Calculated properties

We ran PET-OMat-S (machine-learned potential) on Ag2CdSiS2Se2 (space group Fmm2) and found that its enthalpy of formation is -0.40 eV per atom.
We ran r2SCAN on HgCd4STe4 (space group R3m) and found that its enthalpy of formation is -0.51 eV per atom.
We ran r2SCAN+rVV10 on Au1 Se4 W1 (space group P2/m, No. 10) and found that its enthalpy of formation is -0.14 eV per atom.
When ordered Sr2BO3Br0.5Cl0.5 (space group P3m1, No. 156) is calculated with r2SCAN, the enthalpy of formation is -3.03 eV per atom.
When Cu1 K1 S1 (space group Pnma, No. 62) is calculated with PBEsol, the enthalpy of formation is -0.73 eV per atom.
When ordered Cu5Sn0.5Ge0.5 (space group C2/m, No. 12) is calculated with PET-MAD-S 1.6 (machine-learned potential), the enthalpy of formation is 0.05 eV per atom.
We ran r2SCAN+SOC on Ag1 Cu1 In1 Zn1 (space group F-43m, No. 216) and found that its enthalpy of formation is 0.06 eV per atom.
When ordered Mg0.25Hg0.5Zn0.25Te (space group I-42m, No. 121) is calculated with PET-OMat-S (machine-learned potential), the enthalpy of formation is -0.41 eV per atom.
When Pt1 Ti2 V2 (space group I4/mmm, No. 139) is calculated with PBEsol, the enthalpy of formation is -0.45 eV per atom.
When Ba1 Ga6 Sr5 (space group Cm, No. 8) is calculated with r2SCAN+SOC, the enthalpy of formation is -0.48 eV per atom.
We ran HSE06 on Cu1 Mo3 (space group P2/m, No. 10) (remark: doubtful: it includes the strain energy of another functional's geometry) and found that its enthalpy of formation is 0.28 eV per atom.
We ran r2SCAN on ScPd2CuGa2 (space group P-3m1) and found that its enthalpy of formation is -0.63 eV per atom.
When K2Na2TiTe4 (space group C222) is calculated with AM05 (remark: doubtful: it includes the strain energy of another functional's geometry), the enthalpy of formation is -0.84 eV per atom.
We ran r2SCAN on Cs2CaGeCl6 (space group Fm-3m) and found that its enthalpy of formation is -2.03 eV per atom.
When Ag2 Cu1 O1 (space group C2/m, No. 12) is calculated with r2SCAN, the enthalpy of formation is -0.16 eV per atom.
We ran MACE-MPA-0 (machine-learned potential) on Mg1 O1 Sc2 (space group R3m, No. 160) and found that its enthalpy of formation is -1.52 eV per atom.